DFT results

r2SCAN+rVV10 on rev-vdW-DF2 geometries predicts that an ordered monolayer of the thiol C6HF5S (R-SH → RS* + ½ H2, R = pentafluorophenyl) on bare Al(111) surface (surface density 2.9 molecules per nm², 1 in each cell) (remark: this kind of calculation missed its lab check; such changes were mostly too negative; a thicker slab binds a little more weakly) has a ΔWF upon coating of 0.54 eV.